{"formula": "monoclinic BaBiO3", "sg": "C2/m, #12", "xc": "r2SCAN", "elastic constant (C46) [GPa]": -1.7}
{"formula": "triclinic C6H16O4SSn", "sg": "P-1, #2", "xc": "r²SCAN+rVV10", "elastic constant (C24) [GPa]": 0.5, "elastic constant (C25) [GPa]": 0.2, "elastic constant (C26) [GPa]": 0.7, "elastic constant (C34) [GPa]": -2.4, "elastic constant (C35) [GPa]": 0.2, "elastic constant (C36) [GPa]": -0.1}
{"formula": "monoclinic MgCo4O8", "sg": "C2/m, #12", "xc": "r²SCAN+U", "elastic constant (C44) [GPa]": 41.2, "elastic constant (C55) [GPa]": 36.6, "elastic constant (C66) [GPa]": 122, "elastic constant (C15) [GPa]": -2.6, "elastic constant (C25) [GPa]": -1.6, "elastic constant (C35) [GPa]": -1.3}
{"formula": "cubic Sr3Ni4In4", "sg": "I-43m, #217", "xc": "r2SCAN", "elastic constant (C11) [GPa]": 96.8, "elastic constant (C12) [GPa]": 49.9, "elastic constant (C44) [GPa]": 34.7}
{"formula": "LaAgZnGa2", "sg": "I-4m2", "xc": "r2SCAN", "elastic constant (C11) [GPa]": 146, "elastic constant (C12) [GPa]": 36.3, "elastic constant (C13) [GPa]": 62.2, "elastic constant (C33) [GPa]": 124, "elastic constant (C44) [GPa]": 52.1, "elastic constant (C66) [GPa]": 39.8}
{"formula": "monoclinic Fe3Ni7", "sg": "C2/m, #12", "xc": "r2SCAN", "elastic constant (C46) [GPa]": -1.3}
{"formula": "tetragonal BaCu2SbAs", "sg": "P4/nmm, #129", "xc": "r2SCAN", "elastic constant (C11) [GPa]": 106, "elastic constant (C12) [GPa]": 53.8, "elastic constant (C13) [GPa]": 45.9, "elastic constant (C33) [GPa]": 102, "elastic constant (C44) [GPa]": 34.2, "elastic constant (C66) [GPa]": 31.7}
{"formula": "rhombohedral Ca3Ni6PdB2", "sg": "R-3m, #166", "xc": "r2SCAN", "elastic constant (C11) [GPa]": 199, "elastic constant (C12) [GPa]": 73.6, "elastic constant (C13) [GPa]": 68.1, "elastic constant (C33) [GPa]": 209, "elastic constant (C44) [GPa]": 46.6, "elastic constant (C14) [GPa]": 7.8}
{"formula": "orthorhombic Hf2Ni3Pt3", "sg": "Pmmm, #47", "xc": "r2SCAN", "elastic constant (C11) [GPa]": 316, "elastic constant (C12) [GPa]": 166, "elastic constant (C13) [GPa]": 167, "elastic constant (C22) [GPa]": 346, "elastic constant (C23) [GPa]": 172, "elastic constant (C33) [GPa]": 343}
{"formula": "CaYAgTe3", "sg": "P21/m", "xc": "r²SCAN+rVV10", "elastic constant (C46) [GPa]": 0.7}
{"formula": "rhombohedral Mn3CoSi4", "sg": "R3, #146", "xc": "r2SCAN", "elastic constant (C11) [GPa]": 328, "elastic constant (C12) [GPa]": 102, "elastic constant (C13) [GPa]": 128, "elastic constant (C33) [GPa]": 316, "elastic constant (C44) [GPa]": 108, "elastic constant (C14) [GPa]": 8.4}
{"formula": "tetragonal Nb3RhIr2", "sg": "P4/mmm, #123", "xc": "r2SCAN", "elastic constant (C11) [GPa]": 429, "elastic constant (C12) [GPa]": 147, "elastic constant (C13) [GPa]": 192, "elastic constant (C33) [GPa]": 440, "elastic constant (C44) [GPa]": 123, "elastic constant (C66) [GPa]": 42.0}
{"formula": "monoclinic Gd2Ti2O7", "sg": "C2/m, #12", "xc": "r2SCAN", "elastic constant (C46) [GPa]": 20.1}
{"formula": "ZrGa", "sg": "Cmcm", "xc": "r2SCAN", "elastic constant (C44) [GPa]": 62.8, "elastic constant (C55) [GPa]": 137, "elastic constant (C66) [GPa]": 70.9}
{"formula": "HfPo", "sg": "P63/mmc", "xc": "r2SCAN", "elastic constant (C11) [GPa]": 134, "elastic constant (C12) [GPa]": 58.1, "elastic constant (C13) [GPa]": 69.4, "elastic constant (C33) [GPa]": 163, "elastic constant (C44) [GPa]": 89.6}
{"formula": "RhGeS3", "sg": "P21/m", "xc": "r²SCAN+rVV10", "elastic constant (C46) [GPa]": 2.8}
{"formula": "monoclinic GeP4", "sg": "P2_1/c, #14", "xc": "r2SCAN", "elastic constant (C46) [GPa]": 10.1}
{"formula": "Cu3GaCr8Se16", "sg": "R3m", "xc": "r2SCAN", "elastic constant (C11) [GPa]": 124, "elastic constant (C12) [GPa]": 58.9, "elastic constant (C13) [GPa]": 56.3, "elastic constant (C33) [GPa]": 124, "elastic constant (C44) [GPa]": 29.8, "elastic constant (C14) [GPa]": -2.1}
{"formula": "triclinic C2H13NO12Se2U", "sg": "P-1, #2", "xc": "r²SCAN+rVV10", "elastic constant (C45) [GPa]": -1.6, "elastic constant (C46) [GPa]": 0.6, "elastic constant (C56) [GPa]": -0.8}
{"formula": "orthorhombic TmRuB2", "sg": "Pnma, #62", "xc": "r2SCAN", "elastic constant (C44) [GPa]": 143, "elastic constant (C55) [GPa]": 136, "elastic constant (C66) [GPa]": 97.5}
{"formula": "tetragonal ZrNi2Ir", "sg": "P4/mmm, #123", "xc": "r2SCAN", "elastic constant (C11) [GPa]": 332, "elastic constant (C12) [GPa]": 188, "elastic constant (C13) [GPa]": 156, "elastic constant (C33) [GPa]": 271, "elastic constant (C44) [GPa]": 130, "elastic constant (C66) [GPa]": 124}
{"formula": "monoclinic WTeSe", "sg": "C2/m, #12", "xc": "r²SCAN+rVV10", "elastic constant (C46) [GPa]": -24.9}
{"formula": "Ca2V2O7(O2)", "sg": "C2/c", "xc": "r2SCAN", "elastic constant (C44) [GPa]": 12.6, "elastic constant (C55) [GPa]": 15.0, "elastic constant (C66) [GPa]": 16.7, "elastic constant (C15) [GPa]": 9.8, "elastic constant (C25) [GPa]": -0.9, "elastic constant (C35) [GPa]": 3.3}
{"formula": "Nb5Ru6Pt", "sg": "Immm", "xc": "r2SCAN", "elastic constant (C11) [GPa]": 355, "elastic constant (C12) [GPa]": 222, "elastic constant (C13) [GPa]": 188, "elastic constant (C22) [GPa]": 344, "elastic constant (C23) [GPa]": 205, "elastic constant (C33) [GPa]": 366}
{"formula": "tetragonal Sc2TiAgN", "sg": "P4/mmm, #123", "xc": "r2SCAN", "elastic constant (C11) [GPa]": 230, "elastic constant (C12) [GPa]": 51.7, "elastic constant (C13) [GPa]": 76.8, "elastic constant (C33) [GPa]": 274, "elastic constant (C44) [GPa]": 79.6, "elastic constant (C66) [GPa]": 86.4}
{"formula": "In5SnSb3Te", "sg": "P1", "xc": "r²SCAN+rVV10", "elastic constant (C24) [GPa]": -6.3, "elastic constant (C25) [GPa]": 0.1, "elastic constant (C26) [GPa]": 0.1, "elastic constant (C34) [GPa]": 6.6, "elastic constant (C35) [GPa]": 0.1, "elastic constant (C36) [GPa]": 0.1}
{"formula": "SrCaZnSb2", "sg": "Cmc21", "xc": "r²SCAN+rVV10", "elastic constant (C11) [GPa]": 99.1, "elastic constant (C12) [GPa]": 36.0, "elastic constant (C13) [GPa]": 25.0, "elastic constant (C22) [GPa]": 78.8, "elastic constant (C23) [GPa]": 19.3, "elastic constant (C33) [GPa]": 57.0}
{"formula": "Rh2MoGa", "sg": "P4/mmm", "xc": "r2SCAN", "elastic constant (C11) [GPa]": 458, "elastic constant (C12) [GPa]": 112, "elastic constant (C13) [GPa]": 196, "elastic constant (C33) [GPa]": 345, "elastic constant (C44) [GPa]": 151, "elastic constant (C66) [GPa]": 101}
{"formula": "V2Au", "sg": "C2/m", "xc": "r2SCAN", "elastic constant (C44) [GPa]": 82.6, "elastic constant (C55) [GPa]": 67.1, "elastic constant (C66) [GPa]": 74.4, "elastic constant (C15) [GPa]": -1.1, "elastic constant (C25) [GPa]": -5.1, "elastic constant (C35) [GPa]": 29.5}
{"formula": "tetragonal TmMn12", "sg": "I-4m2, #119", "xc": "r2SCAN", "elastic constant (C11) [GPa]": 177, "elastic constant (C12) [GPa]": -1.1, "elastic constant (C13) [GPa]": 30.6, "elastic constant (C33) [GPa]": 136, "elastic constant (C44) [GPa]": 67.3, "elastic constant (C66) [GPa]": 43.1}
{"formula": "monoclinic C2H4N12", "sg": "P2_1/c, #14", "xc": "r²SCAN+rVV10", "elastic constant (C11) [GPa]": 25.8, "elastic constant (C12) [GPa]": 15.6, "elastic constant (C13) [GPa]": 13.5, "elastic constant (C22) [GPa]": 23.4, "elastic constant (C23) [GPa]": 6.3, "elastic constant (C33) [GPa]": 24.2}
{"formula": "Sr2Rh2Ga3", "sg": "C2/m", "xc": "r2SCAN", "elastic constant (C46) [GPa]": 3.7}